- V6Mo5Sb in Immm: DFT-r2SCAN shear modulus 81.3 GPa, Young's modulus 217 GPa, Poisson ratio 0.34, density 8.54 g/cm³, hydrostatic bulk modulus 222 GPa, universal anisotropy index 0.23
- Sr5Au2Ga in I4/mcm: DFT-r2SCAN shear modulus 12.5 GPa, Young's modulus 32.8 GPa, Poisson ratio 0.31, density 5.50 g/cm³, hydrostatic bulk modulus 29.2 GPa, universal anisotropy index 0.18
- Sr2AgO2F2 in I4/mmm: DFT-r2SCAN shear modulus 44.5 GPa, Young's modulus 115 GPa, Poisson ratio 0.29, density 5.41 g/cm³, hydrostatic bulk modulus 86.0 GPa, universal anisotropy index 1.0
- Ag2CuAuF6 in P-1: DFT-r2SCAN shear modulus 14.0 GPa, Young's modulus 38.8 GPa, Poisson ratio 0.38, density 7.21 g/cm³, hydrostatic bulk modulus 50.7 GPa, universal anisotropy index 3.6
- La6Al2CO in Fm-3m: DFT-r2SCAN shear modulus 41.9 GPa, Young's modulus 103 GPa, Poisson ratio 0.23, density 5.63 g/cm³, hydrostatic bulk modulus 64.7 GPa, universal anisotropy index 0.06
- C12H8MnN2Se3Sn in P-1: r2SCAN+rVV10 shear modulus 5.1 GPa, Young's modulus 13.4 GPa, Poisson ratio 0.31, density 2.58 g/cm³, hydrostatic bulk modulus 11.3 GPa, universal anisotropy index 3.7
- Sc3Te4 in Cmmm: r2SCAN+rVV10 shear modulus 35.2 GPa, Young's modulus 86.4 GPa, Poisson ratio 0.23, density 5.45 g/cm³, hydrostatic bulk modulus 52.7 GPa, universal anisotropy index 0.52
- ScMgPd6 in P4/mmm: DFT-r2SCAN shear modulus 49.4 GPa, Young's modulus 133 GPa, Poisson ratio 0.35, density 9.51 g/cm³, hydrostatic bulk modulus 150 GPa, universal anisotropy index 1.8
- TaMnFeGe in F-43m: DFT-r2SCAN shear modulus 138 GPa, Young's modulus 349 GPa, Poisson ratio 0.27, density 12 g/cm³, hydrostatic bulk modulus 253 GPa, universal anisotropy index 0.00
- AgHg2InSe4 in I-42m: r2SCAN+rVV10 shear modulus 12.1 GPa, Young's modulus 33.5 GPa, Poisson ratio 0.39, density 6.89 g/cm³, hydrostatic bulk modulus 51.1 GPa, universal anisotropy index 1.7
- Sr2ZrVO6 in P2_1/c: r2SCAN+U shear modulus 80.3 GPa, Young's modulus 208 GPa, Poisson ratio 0.30, density 5.41 g/cm³, hydrostatic bulk modulus 171 GPa, universal anisotropy index 0.07
- MgRhIn4 in I4/mcm: DFT-r2SCAN shear modulus 20.1 GPa, Young's modulus 55.1 GPa, Poisson ratio 0.37, density 7.50 g/cm³, hydrostatic bulk modulus 71.2 GPa, universal anisotropy index 0.18
- Y3Sc4Ir4 in Immm: DFT-r2SCAN shear modulus 32.6 GPa, Young's modulus 89.1 GPa, Poisson ratio 0.36, density 8.58 g/cm³, hydrostatic bulk modulus 109 GPa, universal anisotropy index 0.55
- CaCu2S2 in P-3m1: DFT-r2SCAN shear modulus 37.8 GPa, Young's modulus 98.5 GPa, Poisson ratio 0.30, density 4.49 g/cm³, hydrostatic bulk modulus 83.4 GPa, universal anisotropy index 0.74
- NiPt8Al2 in C2/m: DFT-r2SCAN shear modulus 68.0 GPa, Young's modulus 186 GPa, Poisson ratio 0.37, density 17.3 g/cm³, hydrostatic bulk modulus 230 GPa, universal anisotropy index 0.70
- double perovskite Sr2CoNbO6 in Fm-3m: r2SCAN+U shear modulus 117 GPa, Young's modulus 290 GPa, Poisson ratio 0.24, density 5.99 g/cm³, hydrostatic bulk modulus 188 GPa, universal anisotropy index 0.02
- Zr2Ru3Al in P4/mmm: DFT-r2SCAN shear modulus 92.4 GPa, Young's modulus 240 GPa, Poisson ratio 0.30, density 8.86 g/cm³, hydrostatic bulk modulus 200 GPa, universal anisotropy index 0.44
- NdRuSi in P4/nmm: DFT-r2SCAN shear modulus 50.0 GPa, Young's modulus 125 GPa, Poisson ratio 0.26, density 7.34 g/cm³, hydrostatic bulk modulus 77.4 GPa, universal anisotropy index 1.6
- AlCrW2O8 in P2/c: r2SCAN+U shear modulus 107 GPa, Young's modulus 279 GPa, Poisson ratio 0.30, density 7.74 g/cm³, hydrostatic bulk modulus 230 GPa, universal anisotropy index 0.28
- YNi2Ge3 in I4/mmm: DFT-r2SCAN shear modulus 61.3 GPa, Young's modulus 158 GPa, Poisson ratio 0.28, density 7.18 g/cm³, hydrostatic bulk modulus 120 GPa, universal anisotropy index 0.39
- MgHgSeS in R3m: r2SCAN+rVV10 shear modulus 15.3 GPa, Young's modulus 42.1 GPa, Poisson ratio 0.37, density 5.44 g/cm³, hydrostatic bulk modulus 55.0 GPa, universal anisotropy index 1.4
- Sc2NbSi2 in P4/mbm: DFT-r2SCAN shear modulus 86.9 GPa, Young's modulus 209 GPa, Poisson ratio 0.20, density 4.38 g/cm³, hydrostatic bulk modulus 113 GPa, universal anisotropy index 0.34
- Ni2InAs in Pbcm: DFT-r2SCAN shear modulus 42.9 GPa, Young's modulus 116 GPa, Poisson ratio 0.35, density 8.29 g/cm³, hydrostatic bulk modulus 130 GPa, universal anisotropy index 1.3
- Y5Mg4Au in P4/mmm: DFT-r2SCAN shear modulus 26.7 GPa, Young's modulus 68.1 GPa, Poisson ratio 0.27, density 4.61 g/cm³, hydrostatic bulk modulus 50.1 GPa, universal anisotropy index 1.6
- ZrPTe in Immm: DFT-r2SCAN shear modulus 46.6 GPa, Young's modulus 116 GPa, Poisson ratio 0.24, density 5.92 g/cm³, hydrostatic bulk modulus 73.1 GPa, universal anisotropy index 0.75
- NaCdAlF6 in Pnma: DFT-r2SCAN shear modulus 28.3 GPa, Young's modulus 74.1 GPa, Poisson ratio 0.31, density 4.09 g/cm³, hydrostatic bulk modulus 61.8 GPa, universal anisotropy index 0.90
- defect chalcopyrite cobalt thiogallate: DFT-r2SCAN shear modulus 31.1 GPa, Young's modulus 77.5 GPa, Poisson ratio 0.25, density 3.75 g/cm³, hydrostatic bulk modulus 50.7 GPa, universal anisotropy index 0.96
- ErAl3(BO3)4 in R32: DFT-r2SCAN shear modulus 93.6 GPa, Young's modulus 244 GPa, Poisson ratio 0.30, density 4.50 g/cm³, hydrostatic bulk modulus 199 GPa, universal anisotropy index 0.82
- LaPt4B in P6/mmm: DFT-r2SCAN shear modulus 70.7 GPa, Young's modulus 189 GPa, Poisson ratio 0.34, density 15.4 g/cm³, hydrostatic bulk modulus 192 GPa, universal anisotropy index 0.27
- Sr2W2N5 in C2/m: DFT-r2SCAN shear modulus 52.8 GPa, Young's modulus 137 GPa, Poisson ratio 0.30, density 7.27 g/cm³, hydrostatic bulk modulus 102 GPa, universal anisotropy index 1.5
- Sc5TaCo6 in Immm: DFT-r2SCAN shear modulus 75.4 GPa, Young's modulus 187 GPa, Poisson ratio 0.24, density 6.89 g/cm³, hydrostatic bulk modulus 120 GPa, universal anisotropy index 0.03
- Mn3Sn(PO4)6 in P1: r2SCAN+U shear modulus 50.7 GPa, Young's modulus 121 GPa, Poisson ratio 0.20, density 3.36 g/cm³, hydrostatic bulk modulus 66.3 GPa, universal anisotropy index 0.78